| Formula | Space group | Method | Remark | Bulk modulus K [GPa] |
|---|---|---|---|---|
| Li$_2$SiTe$_3$ | Imm2, no. 44 | HSE06 | doubtful: the cell is unstable against strain in DFT | 25 |
| HfMo3Cr2N6 | P3m1 | MACE-MPA-0 (machine-learned potential) | - | 331 |
| ZnGa2GeO6 | R3 | PBEsol | - | 205 |
| Zr$_3$TaCr$_8$ | R3m, no. 160 | SevenNet-0 (machine-learned potential) | - | 195 |
| Ta$_2$MoCo$_9$ | R3m, no. 160 | MACE-MPA-0 (machine-learned potential) | - | 232 |
| Fe$_2$Co$_7$Pt$_3$ | Cm, no. 8 | SevenNet-0 (machine-learned potential) | - | 201 |
| AgLiAl2Te4 | I-4 | PET-OMat-S (machine-learned potential) | - | 34 |
| CdAl$_2$Te$_4$ | P$\bar{4}$2m, no. 111 | PBEsol | - | 33 |
| PbPtO4 | P2/m | PBEsol | - | 142 |
| BeCdO$_2$ | I$\bar{4}$2d, no. 122 | r²SCAN | - | 151 |
| Zn$_2$GaBiO$_6$ | R3, no. 146 | PBEsol | - | 172 |
| Ba$_3$W$_2$O$_9$ | R$\bar{3}$m, no. 166 | PET-OMat-S (machine-learned potential) | - | 94 |
| FeCoMn | Pnma, no. 62 | r²SCAN | - | 313 |
| In4Te2SeS | R3m | PET-OMat-S+D3(BJ) (machine-learned potential) | - | 27 |
| LiZrIrSi | F$\bar{4}$3m, no. 216 | WC | - | 168 |
| FeCo$_3$Ag | Cmcm, no. 63 | EAM (force field) | - | 147 |
| PdGe | Cmcm | r²SCAN | - | 137 |
| Pd2Pt2Cu | Cmcm | PBEsol | - | 231 |
| CaRhPdGe$_2$ | I$\bar{4}$m2, no. 119 | r²SCAN | - | 104 |
| Hf$_4$FeCu$_3$ | Pmmm, no. 47 | PET-OMat-S (machine-learned potential) | - | 133 |
| silver bifluoride (AgHF$_2$) | P6$_3$/mmc, no. 194 | PBEsol | - | 45 |
| Lu$_2$AsTe | P6$_3$/mmc, no. 194 | MACE-MPA-0 (machine-learned potential) | - | 61 |
| Ag7Al | P-1 | EAM (force field) | - | 100 |
| Mg$_2$Zn$_2$STe$_3$ | R3m, no. 160 | PET-OMat-S (machine-learned potential) | - | 39 |